Computed values

Calculations on hexagonal BeWO4 (beryllium tungstate) (P6_422) with r²SCAN yield a hole self-trapping energy of 0.62 eV and a depth of the self-trapped hole's level of 1.38 eV.
With HSE06, we obtain for tetragonal V4O5 (I4/m) a largest atomic moment of 1.77 μB, a magnetisation of 0.00 T and a lead of parallel spins over the best other order of -259 meV per magnetic atom.
Calculations on SnGeO4 (I41md) with r²SCAN yield a net magnetic moment of 0.00 μB per atom.
Calculations on orthorhombic CaNb2O4 (Pbcn) with a fit to the RPA's screening (on r2SCAN's bands) yield an inverse range of the screening of 1.39 Å⁻¹.
With r²SCAN, we obtain for rhombohedral LuPuO4 (R-3m) a mean linear thermal expansion at 300 K in the full quasi-harmonic approximation by r2SCAN of 9.2 10⁻⁶/K and a share of the positive part of the expansion at 300 K that modes with a negative Grüneisen parameter cancel, by r2SCAN of 0.00 %.
Calculations on monoclinic Ni3GaB2 (C2/m) with r²SCAN yield a net magnetic moment of 0.00 μB per atom.
With r²SCAN, we obtain for Nb8Ga3C7 (R-3m) a formation energy of -0.55 eV per atom.
Calculations on monoclinic Cu2Ga2W3MoO16 (Pc) with HSE06 yield a volume of 11.0 Å³ per atom.